DFT results

[PBEsol] CuAu-type NbIr, Zr substituting for Ir (Zr_Ir), 1/16 substitution: D(E) averaged from about 0.4 eV below to about 0.4 eV above E_F = 0.745 states/eV per atom
[HSE06] hexagonal Cu1 In5 Ni6 (P-6m2), Zn substituting for In (Zn_In) (site 2 of 4), 1/15 substitution: D(E) averaged from about 0.4 eV below to about 0.4 eV above E_F = 0.315 states/eV per atom
[PBEsol] orthorhombic Ca3 Zn4 (Immm): D(E) averaged from about 0.4 eV below to about 0.4 eV above E_F = 0.684 states/eV per atom
[TM] monoclinic Ag2 Ga1 S3 (Cc), P substituting for S (P_S) (site 3 of 3), 1/24 substitution: D(E) averaged from about 0.4 eV below to about 0.4 eV above E_F = 0.540 states/eV per atom
[r2SCAN+rVV10] 2H-AgNiO2 (P63/mmc), neutral O vacancy (V_O), supercell size: 32 atoms (remark: doubtful: the cells may differ in a second way, such as a distortion that only some of them made, so their differences needn't come from the stated change): D(E) averaged from about 0.4 eV below to about 0.4 eV above E_F = 0.263 states/eV per atom, spin polarization near E_F = 80.42 %, largest atomic spin magnetic moment = 1.524 Bohr magnetons
[revTPSS] cubic Co7 Hf4 Si6 (Im-3m), Au substituting for Co (Au_Co) (6-fold site), 1/14 substitution: D(E) averaged from about 0.4 eV below to about 0.4 eV above E_F = 0.576 states/eV per atom
[r2SCAN+SOC] Ta2AlC MAX phase (P63/mmc), Ti substituting for Ta (Ti_Ta), 1/16 substitution: D(E) averaged from about 0.4 eV below to about 0.4 eV above E_F = 0.285 states/eV per atom
[AM05] ZrNi6Si4 (P-6m2), Ge substituting for Si (6-fold site), 12.5% Ge (remark: doubtful: the average over energy may be far from the value at the Fermi level itself, and can even change the other way): D(E) averaged from about 0.4 eV below to about 0.4 eV above E_F = 0.508 states/eV per atom
[PBEsol] Cu10Sn3 (P63/m), As substituting for Sn, 1 in 6: D(E) averaged from about 0.4 eV below to about 0.4 eV above E_F = 0.248 states/eV per atom
[HSE06] trigonal P1 Pd6 Sb2 (P31m), neutral Pd vacancy (V_Pd) (12-fold site), supercell size: 27 atoms: D(E) averaged from about 0.4 eV below to about 0.4 eV above E_F = 0.424 states/eV per atom
[optB88-vdW] tetragonal Al1 Pt4 Sc2 Si3 (P-4m2), Sb substituting for Si (Sb_Si) (8-fold site), 1/12 substitution: D(E) averaged from about 0.4 eV below to about 0.4 eV above E_F = 0.529 states/eV per atom
[HISS] tetragonal Pt1 Rh1 Sc1 Y1 (P4mm), neutral Sc vacancy (V_Sc), supercell size: 32 atoms: D(E) averaged from about 0.4 eV below to about 0.4 eV above E_F = 0.379 states/eV per atom